Calculated properties

Calculations on an O substitutional on N (ON) in TaMoN<sub>2</sub> (P-3m1) (1 in 18) with GGA-PBEsol yield an a-axis length of 2.864 angstrom, a c-axis lattice parameter of 5.756 angstrom, a ⟨d⟩ from the doped site to its 6 NNs of 2.234 angstrom and an atomic volume change ΔΩ/Ω<sub>0</sub> of 0.122 %. Calculations on the (110) surface plane of ordered Hf<sub>0.5</sub>Ti<sub>0.5</sub>O<sub>2</sub> (I4<sub>1</sub>/amd) (9.6 Å film) with GGA-PBE yield a mean nearest-neighbour distance of 1.870 angstrom, a slab thickness between the outermost nuclei of 9.173 angstrom and a shortest nearest-neighbor distance of 1.796 angstrom. Calculations on a neutral Li vacancy (VLi) (next to 3 Bi and 9 Li) in Li<sub>5</sub>Bi (R32) (24-atom cell) with PBE+D3(BJ) yield a density of states N(E) averaged over approximately E<sub>F</sub> ± 0.4 eV of 0.359 states/eV per atom. Calculations on the (0001) surface plane of FeCo<sub>2</sub> (P-3m1) (12.1 Å film) with PBE+D2 (remark: doubtful: it includes the strain energy of another functional's geometry) yield a surface formation energy of 3.03 J m⁻². Calculations on the (100) surface plane of Ni<sub>2</sub>MnGa (I4/mmm) (5.6 Å film) with LDA yield a work function of 4.46 eV. Calculations on a neutral Au vacancy (VAu) (next to 7 In and 1 Sn) in Au<sub>2</sub>In<sub>3</sub>Sn (R3m) (24-atom cell, from the pure elements) with GGA-PBEsol yield a defect formation enthalpy ΔH<sub>f</sub> of 1.24 eV. Calculations on the (11-20) surface plane of ordered ZnS<sub>0.5</sub>Se<sub>0.5</sub> (P3m1) (3.9 Å film) with GGA-PBE yield an electron affinity (EA) of 3.27 eV. Calculations on AlGa2B3P6 (Cm) with GGA-PBE yield a volume of 16.1 A^3/atom. With GGA-PBE, we obtain for the (110) surface plane of bcc elemental lithium (9.7 Å film) a mean nearest-neighbour distance of 2.893 angstrom, a slab thickness between the outermost nuclei of 7.053 angstrom and a shortest nearest-neighbor distance of 2.893 angstrom. With rVV10, we obtain for GeSb<sub>2</sub>S<sub>2</sub>Te<sub>2</sub> (R3m) an a-axis length of 4.140 angstrom and a c-axis lattice parameter of 40.03 angstrom. Calculations on ordered Si<sub>0.625</sub>Ge<sub>0.375</sub> (P-43m) with Tersoff (force field) yield a shear sound speed (polycrystalline) of 3.955 km/s and a Debye temperature from elastic constants of 473.7 K. Calculations on the (001) surface plane of SnZnSi<sub>2</sub>O<sub>6</sub> (C2/c) (7.7 Å film) with r²SCAN yield a mean nearest-neighbour distance of 1.692 angstrom, a slab thickness between the outermost nuclei of 6.941 angstrom and a shortest nearest-neighbor distance of 1.590 angstrom. Calculations on a Zn substitutional on Ag (ZnAg) (9-fold site) in Ag<sub>5</sub>O<sub>6</sub>I (R-3c) (1 in 10) with PBE+D4 (remark: doubtful: it includes the strain energy of another functional's geometry) yield an energy of substitution of -2.41 eV. Calculations on a neutral Ge interstitial in diamond-cubic Ge (Fd-3m) (32-atom cell) with GGA-PBE (remark: doubtful: the moment doesn't fit the electron count, so bands are partly filled on this k-mesh) yield a total spin magnetic moment of the cell of 0.595 μB and a largest atomic spin magnetic moment of 0.025 μB. With r2SCAN+D3(BJ), we obtain for a sheet of gamma-InSe (R3m) (3 layers) an energy of cleavage of 0.26 J m⁻². Calculations on a K substitutional on Cs (KCs) (10-fold site) in Cs<sub>2</sub>P<sub>3</sub> (Fmmm) (1 in 12) with HSE06@PBE yield a calculated widest gap in the density of states around E<sub>F</sub> of 1.286 eV and a calculated E<sub>LUMO</sub> − E<sub>HOMO</sub> of 1.286 eV. Calculations on the (100) surface plane of Sn<sub>3</sub>Se<sub>2</sub>Te (Immm) (8.7 Å film) with GGA-PBE yield an electron affinity (EA) of 3.94 eV. Calculations on In<sub>2</sub>Ga<sub>3</sub>AlP<sub>6</sub> (C2) with GFN1-xTB (tight binding) yield a shear sound speed (polycrystalline) of 2.984 km/s and a Debye temperature from elastic constants of 347.6 K. Calculations on a Cs substitutional on Sr (CsSr) in SrGaAlTe<sub>4</sub> (I222) (1 in 4) with PET-OMat-S (machine-learned potential) yield an energy of substitution of 1.73 eV. With GGA-PBE, we obtain for a neutral Te vacancy (VTe) (6-fold site) in a sheet of Sb<sub>2</sub>Te<sub>3</sub> (diantimony tritelluride) (35-atom cell) (remark: doubtful: the moment doesn't fit the electron count, so bands are partly filled on this k-mesh) a total spin magnetic moment of the cell of 1.498 μB and a largest atomic spin magnetic moment of 0.057 μB. With GGA-PBEsol, we obtain for Y2PdNiBi2 (R3m) a calculated E<sub>LUMO</sub> − E<sub>HOMO</sub> of 0.121 eV. Calculations on a sheet of MnP2SnSe4S2 with r²SCAN yield an ionisation energy of 5.17 eV. With HSEsol, we obtain for a two-dimensional structure of Sb<sub>2</sub>Se<sub>2</sub>Te (R-3m) (2 layers) a calculated band-gap energy of 0.69 eV. Calculations on a neutral In vacancy (VIn) (next to 1 In and 3 Se) in ordered In<sub>0.75</sub>Ga<sub>0.25</sub>Se<sub>0.75</sub>S<sub>0.25</sub> (P3m1) (32-atom cell, from the pure elements) with MACE-MPA-0+D3(BJ) (machine-learned potential) yield a defect formation enthalpy ΔH<sub>f</sub> of 2.41 eV. With GGA-PBEsol, we obtain for the (100) surface plane of RbAuS (Cmcm) (9.9 Å film) a calculated smallest valence-to-conduction band gap at the same k-point of 1.842 eV. Calculations on TiNb<sub>2</sub>MnP<sub>2</sub> (Pmn2<sub>1</sub>) with MACE-MPA-0 (machine-learned potential) yield a compression modulus of 184 GPa. With RPBE, we obtain for the (110) surface plane of rock salt indium(II) telluride (20.0 Å film) a work function of 4.21 eV. With rev-vdW-DF2, we obtain for a two-dimensional structure of ordered WSe<sub>0.5</sub>Te<sub>1.5</sub> (C2/m) (1 layer) (remark: doubtful) an electron affinity (EA) of 3.92 eV. Calculations on a sheet of ZrSSe (P3m1) (2 layers) with r2SCAN+D3(BJ) yield a mean nearest-neighbour distance of 2.606 angstrom, a vertical distance between the top and bottom atoms of 9.043 angstrom and a mean layer spacing of 6.037 angstrom. Calculations on a two-dimensional structure of ordered Zr<sub>0.5</sub>Ti<sub>0.5</sub>NCl (P2/m) (2 layers) with HSEsol yield a calculated band-gap energy of 2.02 eV. With PET-OMat-S (machine-learned potential), we obtain for the (110) surface plane of rock salt indium mononitride (6.6 Å film) a surface formation energy of 1.32 J m⁻². With GGA-PBE, we obtain for the (010) surface plane of ordered PbS<sub>0.8</sub>Te<sub>0.2</sub> (C2/m) (8.6 Å film) a mean nearest-neighbour distance of 2.777 angstrom, a slab thickness between the outermost nuclei of 7.378 angstrom and a shortest nearest-neighbor distance of 2.713 angstrom.